First-principles data

Q: What does HSE06 with spin–orbit coupling give for conduction-band electrons in orthorhombic MgY2BaO5 in Immm?
A: The 900 K Seebeck coefficient when doped to 1e+18 carriers per cubic centimeter is -605 μV K⁻¹, the 900 K Seebeck coefficient when doped to 1e+19 carriers per cubic centimeter is -408 μV K⁻¹, the 900 K Seebeck coefficient when doped to 1e+20 carriers per cubic centimeter is -218 μV K⁻¹ and the 900 K Seebeck coefficient when doped to 1e+21 carriers per cubic centimeter is -82 μV K⁻¹.

Q: What does HSE06 with spin–orbit coupling give for holes in orthorhombic GaCdON in Pca21?
A: The 900 K Seebeck coefficient when doped to 1e+18 carriers per cubic centimeter is 740 μV K⁻¹, the 900 K Seebeck coefficient when doped to 1e+19 carriers per cubic centimeter is 542 μV K⁻¹, the 900 K Seebeck coefficient when doped to 1e+20 carriers per cubic centimeter is 345 μV K⁻¹ and the 900 K Seebeck coefficient when doped to 1e+21 carriers per cubic centimeter is 156 μV K⁻¹.

Task: estimate the HSE06 with spin–orbit coupling result for holes in thenardite (Na2SO4) (remark: The holes are so heavy that they may hop rather than move in bands, which the calculation assumes).
Answer: 900 K Seebeck coefficient when doped to 1e+18 carriers per cubic centimeter 844 μV K⁻¹, 900 K Seebeck coefficient when doped to 1e+19 carriers per cubic centimeter 646 μV K⁻¹, 900 K Seebeck coefficient when doped to 1e+20 carriers per cubic centimeter 447 μV K⁻¹ and 900 K Seebeck coefficient when doped to 1e+21 carriers per cubic centimeter 248 μV K⁻¹

Task: estimate the r2SCAN with spin–orbit coupling result for conduction-band electrons in rhombohedral LaSrAsTe in R3m (remark: The undoped crystal's own electrons and holes change the coefficient by 10 μV/K or more up to 10¹⁸ per cm³ at 900 K, and the second set's often at heavier doping and lower temperature too. Those values hang on the gap, and on giving electrons and holes the same relaxation time. r2SCAN usually makes a gap too narrow. HSE06 gives these bands a gap of 1.12 eV).
Answer: 900 K Seebeck coefficient when doped to 1e+18 carriers per cubic centimeter -602 μV K⁻¹, 900 K Seebeck coefficient when doped to 1e+19 carriers per cubic centimeter -443 μV K⁻¹, 900 K Seebeck coefficient when doped to 1e+20 carriers per cubic centimeter -250 μV K⁻¹ and 900 K Seebeck coefficient when doped to 1e+21 carriers per cubic centimeter -91 μV K⁻¹

Q: What does r2SCAN with spin–orbit coupling give for conduction-band electrons in orthorhombic BiSF in Pnma?
A: The 900 K Seebeck coefficient when doped to 1e+18 carriers per cubic centimeter is -693 μV K⁻¹, the 900 K Seebeck coefficient when doped to 1e+19 carriers per cubic centimeter is -495 μV K⁻¹, the 900 K Seebeck coefficient when doped to 1e+20 carriers per cubic centimeter is -299 μV K⁻¹ and the 900 K Seebeck coefficient when doped to 1e+21 carriers per cubic centimeter is -120 μV K⁻¹.

Q: What does r2SCAN with spin–orbit coupling give for holes in orthorhombic TiBaO3 in C2221?
A: The 900 K Seebeck coefficient when doped to 1e+18 carriers per cubic centimeter is 806 μV K⁻¹, the 900 K Seebeck coefficient when doped to 1e+19 carriers per cubic centimeter is 608 μV K⁻¹, the 900 K Seebeck coefficient when doped to 1e+20 carriers per cubic centimeter is 411 μV K⁻¹ and the 900 K Seebeck coefficient when doped to 1e+21 carriers per cubic centimeter is 226 μV K⁻¹.

Task: estimate the HSE06 with spin–orbit coupling result for electrons in MgCdSi2As4 in I-4.
Answer: 900 K Seebeck coefficient when doped to 1e+18 carriers per cubic centimeter -591 μV K⁻¹, 900 K Seebeck coefficient when doped to 1e+19 carriers per cubic centimeter -396 μV K⁻¹, 900 K Seebeck coefficient when doped to 1e+20 carriers per cubic centimeter -230 μV K⁻¹ and 900 K Seebeck coefficient when doped to 1e+21 carriers per cubic centimeter -112 μV K⁻¹

Q: What does HSE06 with spin–orbit coupling give for holes in Li6AsS5I in Cc?
A: The 900 K Seebeck coefficient when doped to 1e+18 carriers per cubic centimeter is 730 μV K⁻¹, the 900 K Seebeck coefficient when doped to 1e+19 carriers per cubic centimeter is 531 μV K⁻¹, the 900 K Seebeck coefficient when doped to 1e+20 carriers per cubic centimeter is 334 μV K⁻¹ and the 900 K Seebeck coefficient when doped to 1e+21 carriers per cubic centimeter is 147 μV K⁻¹.

Q: What does r2SCAN with spin–orbit coupling give for holes in K2PtTe2 in Immm (remark: The undoped crystal's own electrons and holes change the coefficient by 10 μV/K or more up to 10¹⁹ per cm³ at 900 K, and the second set's often at heavier doping and lower temperature too. Those values, of which some even have their sign reversed, hang on the gap, and on giving electrons and holes the same relaxation time. r2SCAN usually makes a gap too narrow. HSE06 gives these bands a gap of 1.39 eV)?
A: The 900 K Seebeck coefficient when doped to 1e+18 carriers per cubic centimeter is -108 μV K⁻¹, the 900 K Seebeck coefficient when doped to 1e+19 carriers per cubic centimeter is 564 μV K⁻¹, the 900 K Seebeck coefficient when doped to 1e+20 carriers per cubic centimeter is 418 μV K⁻¹ and the 900 K Seebeck coefficient when doped to 1e+21 carriers per cubic centimeter is 220 μV K⁻¹.

Task: estimate the HSE06 with spin–orbit coupling result for electrons in ZnAlON in Pca21.
Answer: 900 K Seebeck coefficient when doped to 1e+18 carriers per cubic centimeter -480 μV K⁻¹, 900 K Seebeck coefficient when doped to 1e+19 carriers per cubic centimeter -285 μV K⁻¹ and 900 K Seebeck coefficient when doped to 1e+20 carriers per cubic centimeter -116 μV K⁻¹

Task: estimate the r2SCAN with spin–orbit coupling result for holes in hexagonal NH6InP2O6 in P63mc.
Answer: 900 K Seebeck coefficient when doped to 1e+18 carriers per cubic centimeter 734 μV K⁻¹, 900 K Seebeck coefficient when doped to 1e+19 carriers per cubic centimeter 536 μV K⁻¹, 900 K Seebeck coefficient when doped to 1e+20 carriers per cubic centimeter 337 μV K⁻¹ and 900 K Seebeck coefficient when doped to 1e+21 carriers per cubic centimeter 140 μV K⁻¹

Q: What does r2SCAN with spin–orbit coupling give for holes in wolframite-type NbGaO4?
A: The 900 K Seebeck coefficient when doped to 1e+18 carriers per cubic centimeter is 878 μV K⁻¹, the 900 K Seebeck coefficient when doped to 1e+19 carriers per cubic centimeter is 680 μV K⁻¹, the 900 K Seebeck coefficient when doped to 1e+20 carriers per cubic centimeter is 481 μV K⁻¹ and the 900 K Seebeck coefficient when doped to 1e+21 carriers per cubic centimeter is 284 μV K⁻¹.

Q: What does r2SCAN with spin–orbit coupling give for holes in hexagonal SnAgSc in P-62m (remark: The undoped crystal's own electrons and holes change the coefficient by 10 μV/K or more up to 10²¹ per cm³ at 300 K, up to 10²¹ at 600 K and up to 10²¹ at 900 K, and the second set's often at heavier doping and lower temperature too. Those values, of which some even have their sign reversed, hang on the overlap, and on giving electrons and holes the same relaxation time. r2SCAN can close a real gap. HSE06 gives these bands no gap)?
A: The 900 K Seebeck coefficient when doped to 1e+18 carriers per cubic centimeter is 8 μV K⁻¹, the 900 K Seebeck coefficient when doped to 1e+19 carriers per cubic centimeter is 8 μV K⁻¹, the 900 K Seebeck coefficient when doped to 1e+20 carriers per cubic centimeter is 11 μV K⁻¹ and the 900 K Seebeck coefficient when doped to 1e+21 carriers per cubic centimeter is 45 μV K⁻¹.

Task: estimate the HSE06 with spin–orbit coupling result for electrons in Sn2O3 in C2/m.
Answer: 900 K Seebeck coefficient when doped to 1e+18 carriers per cubic centimeter -574 μV K⁻¹, 900 K Seebeck coefficient when doped to 1e+19 carriers per cubic centimeter -377 μV K⁻¹, 900 K Seebeck coefficient when doped to 1e+20 carriers per cubic centimeter -195 μV K⁻¹ and 900 K Seebeck coefficient when doped to 1e+21 carriers per cubic centimeter -97 μV K⁻¹

Task: estimate the r2SCAN with spin–orbit coupling result for conduction-band electrons in CaFe2O4-type Y2SrO4.
Answer: 900 K Seebeck coefficient when doped to 1e+18 carriers per cubic centimeter -617 μV K⁻¹, 900 K Seebeck coefficient when doped to 1e+19 carriers per cubic centimeter -420 μV K⁻¹, 900 K Seebeck coefficient when doped to 1e+20 carriers per cubic centimeter -227 μV K⁻¹ and 900 K Seebeck coefficient when doped to 1e+21 carriers per cubic centimeter -70 μV K⁻¹

Q: What does HSE06 with spin–orbit coupling give for electrons in Ag3Sc(AsO4)2 in C2/m?
A: The 900 K Seebeck coefficient when doped to 1e+18 carriers per cubic centimeter is -518 μV K⁻¹, the 900 K Seebeck coefficient when doped to 1e+19 carriers per cubic centimeter is -322 μV K⁻¹ and the 900 K Seebeck coefficient when doped to 1e+20 carriers per cubic centimeter is -144 μV K⁻¹.

Q: What does r2SCAN with spin–orbit coupling give for electrons in Cd2BeO3 in Cmc21?
A: The 900 K Seebeck coefficient when doped to 1e+18 carriers per cubic centimeter is -467 μV K⁻¹, the 900 K Seebeck coefficient when doped to 1e+19 carriers per cubic centimeter is -275 μV K⁻¹ and the 900 K Seebeck coefficient when doped to 1e+20 carriers per cubic centimeter is -112 μV K⁻¹.

Q: What does HSE06 with spin–orbit coupling give for holes in orthorhombic Ca2GeO4 in Fddd?
A: The 900 K Seebeck coefficient when doped to 1e+18 carriers per cubic centimeter is 803 μV K⁻¹, the 900 K Seebeck coefficient when doped to 1e+19 carriers per cubic centimeter is 605 μV K⁻¹, the 900 K Seebeck coefficient when doped to 1e+20 carriers per cubic centimeter is 407 μV K⁻¹ and the 900 K Seebeck coefficient when doped to 1e+21 carriers per cubic centimeter is 212 μV K⁻¹.

Q: What does HSE06 with spin–orbit coupling give for holes in La3YZr4O14 in R-3m?
A: The 900 K Seebeck coefficient when doped to 1e+18 carriers per cubic centimeter is 820 μV K⁻¹, the 900 K Seebeck coefficient when doped to 1e+19 carriers per cubic centimeter is 622 μV K⁻¹, the 900 K Seebeck coefficient when doped to 1e+20 carriers per cubic centimeter is 423 μV K⁻¹ and the 900 K Seebeck coefficient when doped to 1e+21 carriers per cubic centimeter is 224 μV K⁻¹.

Task: estimate the HSE06 with spin–orbit coupling result for conduction-band electrons in rhombohedral Nb2O3 in R-3 (remark: The electrons are so heavy that they may hop rather than move in bands, which the calculation assumes).
Answer: 900 K Seebeck coefficient when doped to 1e+18 carriers per cubic centimeter 226 μV K⁻¹, 900 K Seebeck coefficient when doped to 1e+19 carriers per cubic centimeter 211 μV K⁻¹, 900 K Seebeck coefficient when doped to 1e+20 carriers per cubic centimeter -64 μV K⁻¹ and 900 K Seebeck coefficient when doped to 1e+21 carriers per cubic centimeter -258 μV K⁻¹

Q: What does r2SCAN with spin–orbit coupling give for conduction-band electrons in cubic YNaCs2Cl6 in Fm-3m?
A: The 900 K Seebeck coefficient when doped to 1e+18 carriers per cubic centimeter is -798 μV K⁻¹, the 900 K Seebeck coefficient when doped to 1e+19 carriers per cubic centimeter is -599 μV K⁻¹, the 900 K Seebeck coefficient when doped to 1e+20 carriers per cubic centimeter is -401 μV K⁻¹ and the 900 K Seebeck coefficient when doped to 1e+21 carriers per cubic centimeter is -206 μV K⁻¹.

Q: What does HSE06 with spin–orbit coupling give for conduction-band electrons in hexagonal ZnYGe in P63/mmc?
A: The 900 K Seebeck coefficient when doped to 1e+18 carriers per cubic centimeter is -18 μV K⁻¹, the 900 K Seebeck coefficient when doped to 1e+19 carriers per cubic centimeter is -18 μV K⁻¹, the 900 K Seebeck coefficient when doped to 1e+20 carriers per cubic centimeter is -18 μV K⁻¹ and the 900 K Seebeck coefficient when doped to 1e+21 carriers per cubic centimeter is -15 μV K⁻¹.

Q: What does r2SCAN with spin–orbit coupling give for holes in monoclinic BaTiAs2O8 in C2/m?
A: The 900 K Seebeck coefficient when doped to 1e+18 carriers per cubic centimeter is 808 μV K⁻¹, the 900 K Seebeck coefficient when doped to 1e+19 carriers per cubic centimeter is 610 μV K⁻¹, the 900 K Seebeck coefficient when doped to 1e+20 carriers per cubic centimeter is 412 μV K⁻¹ and the 900 K Seebeck coefficient when doped to 1e+21 carriers per cubic centimeter is 215 μV K⁻¹.

Task: estimate the HSE06 with spin–orbit coupling result for conduction-band electrons in rhombohedral Sb2Se2S in R-3m.
Answer: 900 K Seebeck coefficient when doped to 1e+18 carriers per cubic centimeter -42 μV K⁻¹, 900 K Seebeck coefficient when doped to 1e+19 carriers per cubic centimeter -184 μV K⁻¹ and 900 K Seebeck coefficient when doped to 1e+20 carriers per cubic centimeter -120 μV K⁻¹